Task: estimate the r²SCAN result for a neutral Te self-interstitial ($\mathrm{Te_{i}}$) in rhombohedral Sr$_{4}$Te$_{3}$ (space group R$\bar{3}$m, no. 166) (28 atoms/cell).
Answer: displacement d$_{max}$ of the most displaced host atom 0.076 Å

Task: estimate the r²SCAN result for a neutral B interstitial defect ($\mathrm{B_{i}}$) in trigonal NaBa$_{2}$Ta$_{3}$O$_{9}$ (space group P$\bar{3}$m1, no. 164) (30 atoms/cell).
Answer: displacement d$_{max}$ of the most displaced host atom 1.296 Å

Task: estimate the r2SCAN+D3(BJ) result for a neutral Bi self-interstitial ($\mathrm{Bi_{i}}$) in triclinic Bi$_{3}$Sb$_{3}$Se$_{2}$Te$_{7}$ (space group P1, no. 1) (30 atoms/cell).
Answer: displacement d$_{max}$ of the most displaced host atom 1.807 Å

Q: What does r²SCAN give for a neutral O interstitial defect ($\mathrm{O_{i}}$) in triclinic Nb$_{4}$Pt$_{5}$Ge$_{5}$ (space group P1, no. 1) (28 atoms/cell)?
A: The displacement d$_{max}$ of the most displaced host atom is 1.762 Å.

Q: What does GGA-PBEsol give for a neutral Cd self-interstitial ($\mathrm{Cd_{i}}$) in monoclinic K$_{2}$CdN$_{12}$ (space group C2/m, no. 12) (45 atoms/cell)?
A: The displacement d$_{max}$ of the most displaced host atom is 2.131 Å.

Task: estimate the r²SCAN result for a neutral Al self-interstitial ($\mathrm{Al_{i}}$) in orthorhombic ordered In$_{0.25}$Al$_{0.75}$N (space group Amm2, no. 38) (32 atoms/cell).
Answer: displacement d$_{max}$ of the most displaced host atom 1.065 Å

Task: estimate the r²SCAN result for a neutral O interstitial defect ($\mathrm{O_{i}}$) in tetragonal Pd$_{6}$AgSb (space group P4/mmm, no. 123) (32 atoms/cell).
Answer: displacement d$_{max}$ of the most displaced host atom 0.424 Å

Q: What does r²SCAN give for a neutral O interstitial defect ($\mathrm{O_{i}}$) in trigonal VW$_{2}$CN$_{2}$ (space group P3m1, no. 156) (24 atoms/cell)?
A: The displacement d$_{max}$ of the most displaced host atom is 0.682 Å.

Q: What does r²SCAN give for a neutral Rh self-interstitial ($\mathrm{Rh_{i}}$) in trigonal Zr$_{3}$RhGa$_{5}$ (space group P31m, no. 157) (27 atoms/cell) (remark: doubtful: the result may have an error that comes from the set-up or the analysis)?
A: The displacement d$_{max}$ of the most displaced host atom is 2.158 Å.

Q: What does r²SCAN give for a neutral Ta vacancy (15-fold site) in Ta4Ga2N (space group Pbam) (28-atom cell)?
A: The displacement d$_{max}$ of the most displaced host atom is 0.231 Å.

Q: What does r²SCAN give for a neutral H interstitial defect ($\mathrm{H_{i}}$) in triclinic Pb$_{3}$CdSSe$_{3}$ (space group P1, no. 1) (32 atoms/cell)?
A: The displacement d$_{max}$ of the most displaced host atom is 0.466 Å.

Q: What does r²SCAN give for a neutral Sc self-interstitial ($\mathrm{Sc_{i}}$) in orthorhombic ScPtGe (space group Pnma, no. 62) (24 atoms/cell) (remark: doubtful: the cell, or its vacuum, may be too small for this result)?
A: The displacement d$_{max}$ of the most displaced host atom is 0.858 Å.

Task: estimate the r²SCAN result for a neutral B interstitial defect ($\mathrm{B_{i}}$) in tetragonal BaCa$_{4}$Zn (space group P4/mmm, no. 123) (24 atoms/cell).
Answer: displacement d$_{max}$ of the most displaced host atom 0.311 Å

Q: What does r²SCAN give for a neutral Li interstitial in NaTlCdTe2 (space group C2/m) (30-atom cell)?
A: The displacement d$_{max}$ of the most displaced host atom is 0.189 Å.

Q: What does r²SCAN give for a neutral C interstitial defect ($\mathrm{C_{i}}$) in hexagonal VWRh$_{6}$ (space group P$\bar{6}$m2, no. 187) (24 atoms/cell)?
A: The displacement d$_{max}$ of the most displaced host atom is 0.143 Å.

Q: What does GGA-PBEsol give for a neutral He interstitial defect ($\mathrm{He_{i}}$) in hexagonal Sr$_{5}$InGa$_{5}$ (space group P$\bar{6}$m2, no. 187) (33 atoms/cell)?
A: The displacement d$_{max}$ of the most displaced host atom is 0.326 Å.

Task: estimate the GGA-PBEsol result for a neutral O self-interstitial ($\mathrm{O_{i}}$) in monoclinic sodium aurate (space group P2$_{1}$/m, no. 11) (32 atoms/cell).
Answer: displacement d$_{max}$ of the most displaced host atom 0.492 Å

Task: estimate the r²SCAN result for a neutral S self-interstitial ($\mathrm{S_{i}}$) in orthorhombic CuPS (space group Pnma, no. 62) (24 atoms/cell).
Answer: displacement d$_{max}$ of the most displaced host atom 1.013 Å

Task: estimate the r²SCAN result for a neutral O-site vacancy (VO) (next to 1 Hf) in orthorhombic Sr$_{4}$HfCoO$_{8}$ (space group Cmmm, no. 65) (28 atoms/cell).
Answer: displacement d$_{max}$ of the most displaced host atom 0.339 Å

Task: estimate the r²SCAN result for a neutral Li interstitial defect ($\mathrm{Li_{i}}$) in triclinic iron(III) phosphate (space group P$\bar{1}$, no. 2) (36 atoms/cell).
Answer: displacement d$_{max}$ of the most displaced host atom 0.212 Å

Task: estimate the r2SCAN+D3(BJ) result for a neutral Rb self-interstitial ($\mathrm{Rb_{i}}$) in monoclinic RbTaSBr$_{4}$ (space group C2, no. 5) (28 atoms/cell).
Answer: displacement d$_{max}$ of the most displaced host atom 1.556 Å

Task: estimate the r²SCAN result for a neutral He interstitial defect ($\mathrm{He_{i}}$) in triclinic AgGaBr$_{2}$I$_{2}$ (space group P1, no. 1) (30 atoms/cell).
Answer: displacement d$_{max}$ of the most displaced host atom 0.265 Å

Task: estimate the r²SCAN result for a neutral Al interstitial in Sr4Mg3Al (space group P4/mmm) (32-atom cell).
Answer: displacement d$_{max}$ of the most displaced host atom 0.968 Å

Task: estimate the r²SCAN result for a neutral Bi-on-Sn antisite in In9Sn2Bi (space group P4/mmm) (24-atom cell) (remark: doubtful: the cells may differ in a second way, such as a distortion that only some of them made, so their differences needn't come from the stated change).
Answer: displacement d$_{max}$ of the most displaced host atom 0.433 Å